| formula | symmetry | system | functional | remark | result |
|---|---|---|---|---|---|
| C at the asymmetric 61.9° grain boundary (1 -5 5)/(-7 -1 1) (Σ17) in bcc Mo | - | lowest arrangement found, 2.82 solute atoms per nm² | PBEsol | not checked against measurements | average segregation energy per solute atom (reference: most stable site in bulk Mo, negative if bound) -2.32 eV |
| bare Au(111) | - | ordered monolayer of the phosphonic acid C10H6F17O3P (R-PO(OH)2 → RPO3H* + ½ H2, R = 1H,1H,2H,2H-perfluorodecyl) | rev-vdW-DF2 | this kind of calculation missed its lab check; without the herringbone reconstruction | energetically most favorable coverage on a per-molecule basis (out of 2.29, 2.75 and 3.43) 3.43 molecules/nm² |
| gaseous PhCHO | - | name: benzaldehyde | binary-encounter-Bethe (BEB) theory on Hartree-Fock orbitals with an ωB97M-V threshold | - | peak electron-impact TICS 14.9 Å² |
| Si | - | arsenic at a substitutional site (As_Si), q = +1, defect density 1×10²⁰ cm⁻³, without phonon-carrier scattering | r²SCAN + T-matrix and Boltzmann transport | this method missed its lab check on dopants that give free carriers | mean defect scattering rate of 1 THz phonons 0.080 ns⁻¹; mean defect scattering rate of 1.5 THz phonons 0.49 ns⁻¹; mean defect scattering rate of 2 THz phonons 2.1 ns⁻¹; mean defect scattering rate of 3 THz phonons 37 ns⁻¹; mean defect scattering rate of 4 THz phonons 84 ns⁻¹; mean defect scattering rate of 6 THz phonons 41 ns⁻¹ |
| the gas-phase dissociative ionization e⁻ + ZrCl4(C2H4) → ZrCl4 + C2H4⁺ + 2 e⁻ | - | - | r²SCAN-D4//ωB97X-D3(BJ) | not checked against measurements | thermodynamic threshold (T = 0 K) 10.36 eV |
| wurtzite GaN | P63mc | interstitial W, charge +3, spin 1/2, about Cs symmetry, nucleus: Ga with 4 N at 1.91 to 2.02 Å, 2.91 Å from the atom with the most spin | HSE06 | the isotropic part lacks core polarization | ⁶⁹Ga A-tensor eigenvalue of least magnitude 18.1 MHz; middle principal value of A(⁶⁹Ga) by magnitude 18.4 MHz; largest-magnitude principal value of the ⁶⁹Ga hyperfine tensor 20.5 MHz |
| SnZn2O4 | P4_122, no. 91 | silicon atom occupying a zinc lattice site (Si_Zn), substitutional on Wyckoff letter c (multiplicity 4), oxygen coordination number 4, mean neighbour distance 1.99 Å | DD-RSH-CAM + a hydrogenic model with r²SCAN's band mass | the host's gap may be too wide | E(+/2+) - E_VBM 4.67 eV; E_CBM - E(+/2+) 0.11 eV; E(0/+) - E_VBM 4.75 eV; E_CBM - E(0/+) 0.03 eV |
| amorphous Ga-Zn-O with Ga:Zn = 1:2 | - | O atom (bonded to 1 Ga and 2 Zn at 1.79 to 1.93 Å), defect-free quenched configuration #2 | HSE06 on r²SCAN geometries | such values missed their lab check; a learned potential made the glass | ¹⁷O quadrupolar coupling constant C_Q 4.81 MHz |
| step in which adsorbed CH3NCH2 and adsorbed O react to give adsorbed CH3NCH and adsorbed OH on Cu(111) | - | - | harmonic transition-state theory on r²SCAN+rVV10//rev-vdW-DF2 | the same calculation in rev-vdW-DF2 missed its lab check on barriers; a lower minimum lies just before the saddle | log₁₀(k1/s⁻¹), forward step, per site with θ = 1 for each adsorbed reactant, T = 200 °C 5.9; log₁₀(k1/s⁻¹), forward step, per site with θ = 1 for each adsorbed reactant, T = 300 °C 7.0; log₁₀(k1/s⁻¹), forward step, per site with θ = 1 for each adsorbed reactant, T = 400 °C 7.8 |
| aqueous cleavage of the Si-O bond of SiF3-OSO2OH (a cluster model of SiO2 in sulfuric acid) by H3PO4 | - | extra explicit waters: 3, etchant: 1 M, mechanism: associative | r²SCAN-D4/SMD//B3LYP-D4 | this method missed its lab check | relative Gibbs energy of the post-reaction complex (25 °C, separated reactants as zero) -53.8 kJ mol⁻¹ |
| amorphous In-Ga-Zn oxide (In:Ga:Zn = 4:2:3) | - | O atom (bonded to 2 In and 2 Zn; 3.10 Å from the defect) at interstitial H (charge -1; as H on metal; nearest metals In at 1.7 Å, In at 2.1 Å, Zn at 2.9 Å, Ga at 3.0 Å and In at 3.1 Å) | r2SCAN | not checked against measurements; a learned potential made the glass; usually not the lowest form at this charge; without the cell's charged background, about 0.2 eV higher per unit of positive charge; with the core hole its sign may differ | O 1s XPS binding energy shift (initial-state approximation) referenced to the mean of all O sites in the defect-free film -0.14 eV; initial-state O 1s core-level binding energy shift relative to the same atom in the defect-free structure 0.13 eV |
| reaction WH2(cyclo[CCHCHCHCH])(Cp)* → WH2(Cp)* + cyclo[CCHCHCHCH]* on W(110) | - | - | harmonic transition-state theory on r²SCAN+rVV10//rev-vdW-DF2 | the same calculation in rev-vdW-DF2 missed its lab check on barriers | log10 of the forward rate constant in s⁻¹ at 200 °C 1.4; log10 of the forward rate constant in s⁻¹ at 300 °C 3.5; log10 of the forward rate constant in s⁻¹ at 400 °C 5.0; log10(k_rev/s⁻¹) at 300 °C, per site at unit coverages 2.6 |
| bare TiN(100) | - | tetrakis(ethylmethylamido)hafnium adsorbed, 1.16 nm² cell, gas at 10 Pa | transition-state theory on r²SCAN+rVV10 | not checked against measurements; crowded by its periodic images | log10 of the equilibrium fractional coverage by the intact molecule at 250 °C, ignoring reactions 0.0 |
| Ru on Nb(100) in pseudomorphic registry | - | - | PBEsol | the same calculation in r2SCAN+rVV10 missed its lab check on wetting | film growth energy per atom for ML 1 with unstrained bulk metal as the reference (negative sign = wetting) -0.47 eV; formation energy per atom of monolayer 2 relative to the unstrained bulk metal 0.92 eV; formation energy per atom of monolayer 3 relative to the unstrained bulk metal 0.68 eV; areal energy cost of depositing the first monolayer from the bulk metal (negative if favorable) -0.70 J m-2; Eb per atom at 1 ML vs. free atoms (positive = bound) 8.23 eV; energy cost per atom of placing the first monolayer in the second layer, with the substrate's top layer above it 0.27 eV |
| low-density a-InGaZnO4 (5.53 g/cm³) with interstitial O | - | at a site where it rests at charge 0 as a peroxide ion, with O bonded to Zn at 2.05 Å, Zn at 2.05 Å, Zn at 2.35 Å, and O bonded to Zn at 2.14 Å, In at 2.20 Å, In at 2.26 Å, Fermi level at the conduction band minimum, against ½O2 | HISS | a learned potential made the glass; not checked against measurements, and a related check on crystals missed; a single hole may be bound too weakly; one site in one model | E_form, charge state -1 -0.14 eV |
| gas-phase EI fragmentation Si(SiH3)Cl3 + e⁻ → [Si(SiH3)Cl2]⁺ + Cl + 2e⁻ | - | - | B2GP-PLYP-D3(BJ)//ωB97X-D3(BJ) | not checked against measurements | thermodynamic threshold (T = 0 K) 11.75 eV |
| cleavage of chlorine from surface-bound SiCl3CH2CHCH2, with SiCl2CH2CHCH2 and Cl both staying adsorbed, on CoSi2(111) terminated by silicon | - | - | rev-vdW-DF2 | not checked against measurements | ΔEr (each adsorbed species calculated separately) -0.95 eV |
| aqueous cleavage of the Si-Si bond of Si(OSiH3)(SiH3)(OH)-SiH3 (a cluster model of silicon with oxygen) by F⁻ | - | extra explicit waters: 3, etchant: 1 M, mechanism: associative | ωB97M-V/C-PCM//B3LYP-D4 | this method missed its lab check; the change with temperature is unreliable | log₁₀(k_TST/s⁻¹) per bond (80 °C, [etchant] = 1 M) 4.6 |
| wurtzite GaN containing 16.7 at.% indium relative to total cations | - | (0001) film, -1% biaxial strain, one Ga40In8N48 SQS | PBEsol | the same calculation in r2SCAN+rVV10 missed its lab check | high-frequency relative permittivity ε∞ perpendicular to c 6.19; εzz^∞ (z ∥ c) 6.48 |
| amorphous Si3N4 surface with NH2 and NH densities of 4.3 and 4.3 nm⁻², respectively, bearing Mo(cht)(CO)2* formed from Mo(cht)(CO)3 by CO elimination | - | reaction Mo(cht)(CO)2* + H2 → Mo(cht)(CO)2(H2) (which leaves the surface), 1.16 nm² periodic slab, gas held at 10 Pa | transition-state theory on ωB97M-V//r²SCAN+rVV10 | not checked against measurements; a lower path may exist; its edge-sharing tetrahedra may be unusually reactive; one patch of a glass that a learned potential made; the slab has a lower form | base-10 logarithm of the per-site net rate in s⁻¹ at 150 °C, assuming no competing reactions -7.5; base-10 logarithm of the per-site net rate in s⁻¹ at 250 °C, assuming no competing reactions -5.3; base-10 logarithm of the per-site net rate in s⁻¹ at 350 °C, assuming no competing reactions -3.8; base-10 logarithm of the per-site net rate in s⁻¹ at 450 °C, assuming no competing reactions -2.7 |
| [Ce(C2H4NO2)(H2O)7]²⁺ dissolved in water | - | tricapped trigonal prismatic, doublet, ligand bound by 2 carboxyl O; ligand, in any protonation state: glycinate | ωB97M-V/SMD//B3LYP-D4 with no outer waters | - | minimum WBI of the Ce–O bonds to the ligand's carboxyl donor atoms 0.29; WBI_max for Ce–O(carboxyl) 0.35; smallest WBI between Ce and a coordinated water molecule 0.28; largest Wiberg index between cerium and any aqua ligand 0.30 |
| gaseous CF2BrI | - | name: bromodifluoroiodomethane | binary-encounter-Bethe (BEB) theory on Hartree-Fock orbitals with an ωB97M-V threshold | not checked against measurements | electron-impact ionization rate constant (Maxwellian EEDF, Te = 2 eV) 3.2e-16 m³/s; electron-impact ionization rate constant (Maxwellian EEDF, Te = 3 eV) 2.6e-15 m³/s; electron-impact ionization rate constant (Maxwellian EEDF, Te = 5 eV) 1.7e-14 m³/s; electron-impact ionization rate constant (Maxwellian EEDF, Te = 10 eV) 8.3e-14 m³/s |
| Si at the coincidence interface of Mo(110) with Si-terminated 3C-SiC(111) | - | solute coverage 1 atom per 0.84 nm², 6:5 coincidence cell, 19.5° rotation, SiC strained 2.3% and 0.2% | r2SCAN | not checked against measurements; an idealized interface, with no sites tried inside the SiC | segregation energy at the preferred site with respect to the substitutional position in bulk Mo (negative = exothermic) -0.46 eV |
| reaction Ru(EtCp)(dmpd)* + O* → Ru(cyclo[C(CH2CH3)CCHCHCH])(dmpd)* + OH* on Ru(10-15) | - | dmpd: 2,4-dimethylpentadienyl | harmonic transition-state theory on RPBE//rev-vdW-DF2 | the barrier may be far too high, as the path may not begin at the reactant's lowest pose | log₁₀(k1/s⁻¹), forward step, per site with θ = 1 for each adsorbed reactant, T = 200 °C -8.7; log₁₀(k1/s⁻¹), forward step, per site with θ = 1 for each adsorbed reactant, T = 300 °C -5.0; log₁₀(k1/s⁻¹), forward step, per site with θ = 1 for each adsorbed reactant, T = 400 °C -2.3; log10(k_rev/s⁻¹) at 300 °C, per site at unit coverages -9.2 |
| clean Si(001)-2×1, strained by +3.0% in its plane | - | reaction As (adatom) + Si (top layer) → As (top layer) + Si (adatom) (an adatom's exchange into the top layer), 2.51 nm² cell | rev-vdW-DF2//r²SCAN+rVV10 | not checked against measurements; a bare dimer is flat rather than buckled in some state; a structure isn't fully relaxed; its electronic state is in doubt; on this stretched face a flat dimer may be lower | Ea 1.11 eV; reverse barrier 1.33 eV |
| CCHCHCCCH2CC* → CCHCHCCCHCC* + H* on Ir(211) | - | - | r²SCAN+rVV10//rev-vdW-DF2 | the same calculation in rev-vdW-DF2 missed its lab check | activation energy (Ea) relative to the adsorbed reactant state 1.08 eV |
| In-Ga-Zn oxide (amorphous, 5:1:6 metal atomic ratio) | - | Zn atom (bonded to 5 O; 3.95 Å from the defect) at an O vacancy holding one H (charge +1; as H on metal; the missing O was bonded to 2 In and 2 Zn; nearest metals Zn at 2.0 Å, In at 2.2 Å, Zn at 2.2 Å, In at 2.3 Å and Ga at 3.7 Å) | r2SCAN | not checked against measurements; a learned potential made the glass; without the cell's charged background, about 0.2 eV higher per unit of positive charge; with the core hole its sign may differ | Zn 1s XPS binding energy shift (initial-state approximation) referenced to the mean of all Zn sites in the defect-free film 0.00 eV; initial-state Zn 1s core-level binding energy shift relative to the same atom in the defect-free structure 0.01 eV |
| film of HfO2 on nitrided-SiO2/Si(001) | - | mean line of the regular O atoms inside the amorphous SiO2 on the channel's upper face in a stack | r²SCAN ΔSCF on HSE06 geometries | one small model of the interface | EB(O 1s) relative to the Si VBM, calibrated with one experimental line 532.05 eV |
| wurtzite Al0.67Sc0.33N with 8.33% Ca on the cation sublattice and 8.33% O on the anion sublattice | - | fully relaxed, single Al28Sc16Ca4N44O4 SQS, single domain | LDA | not checked against measurements | elastic constant C11 268 GPa; elastic constant C12 153 GPa; elastic constant C13 136 GPa; elastic constant C33 179 GPa; elastic constant C44 90 GPa |
| amorphous TiO2 with 4.1 OH per nm² | - | reaction O-H* + Mo(MeCp)(CO)2(NO) → O-Mo(CO)2(NO)* + MeCpH (Mo(MeCp)(CO)2(NO) = dicarbonyl(methylcyclopentadienyl)(nitrosyl)molybdenum), 1.46 nm² cell | rev-vdW-DF2//r²SCAN+rVV10 | r2SCAN+rVV10 missed its lab check on barriers; one patch of a glass that a learned potential made | energy barrier with respect to the adsorbed state 1.03 eV; TS energy relative to separated reactants 0.23 eV |
| CoI2⁻ + O dissociation channel of electron attachment to an isolated CoOI2 molecule | - | - | PBE0-D3(BJ)//ωB97X-D3(BJ) | not checked against measurements; a ground state's spin is unsure; an electronic state is unsure | thermodynamic threshold (T = 0 K) -0.86 eV |
| dehydrated amorphous SiO2 surface exposing strained silicon atoms and bearing 1.4 free OH groups per square nanometer | - | C atom (in C3H9Si; bonded to 3 H and Si; one of 3 alike) of reacted SiHMe3 (split into C3H9Si (on O) and H (on Si)), adsorbate coverage of 0.69 per nm² | HSE06 ΔSCF on r²SCAN+rVV10 geometries | its lab check passed, but had no case like this; one small patch, and a learned potential made the glass; the surface is metastable, as it has a lower form; other products may be lower | BE(C 1s) relative to E_vac of the surface prior to adsorption (single-line experimental calibration) 289.67 eV |